Calculated properties

Cs2BrCl5 (space group P21/m), (110) surface by r²SCAN+rVV10 => E_surf 0.21 J/m2
Na4Pb2Sb2IBr(11-23) slab (space group R3m) by r²SCAN+rVV10 (remark: may be polar) => E_surf 0.49 J/m2
CsAgF2(111) slab (space group P4/mmm) by r2SCAN (remark: perhaps lowered by a distortion) => E_surf 0.28 J/m2
LiUCo2B8(112) slab (space group Pmc21) by r2SCAN => E_surf 2.23 J/m2
Zr2CoNiGeSb(10-1) slab (space group P21/m) by r2SCAN => E_surf 1.57 J/m2
TiPt7BeSi(001) slab (space group I4mm) by r2SCAN => E_surf 1.74 J/m2
Ag3Au3In(31-1) slab (space group Cm) by r2SCAN => E_surf 0.82 J/m2
AgAlP2S6(0001) slab (space group P-31c) by r²SCAN+rVV10 => E_surf 0.14 J/m2
Ta5Nb4Ni28(203) slab (space group C2/m), spin-restricted by r2SCAN => E_surf 2.89 J/m2
ZrMo2N4(111) slab (space group Cc) by r2SCAN (remark: may be polar) => E_surf 2.62 J/m2
CsSnBi (space group C2221), (010) surface by r2SCAN => E_surf 0.16 J/m2
BaAu2Ge2(104) slab (space group I4/mmm) by r2SCAN => E_surf 0.64 J/m2
Sn2SbTe3(10-11) slab (space group P-3m1) by r2SCAN => E_surf 0.04 J/m2
WO3(11-21) slab (space group P63/m) by r²SCAN+U => E_surf 0.31 J/m2
β-MoSi2(11-21) slab by r2SCAN => E_surf 2.08 J/m2
AcHgIn(10-12) slab (space group P63mc) by r²SCAN+rVV10 => E_surf 0.97 J/m2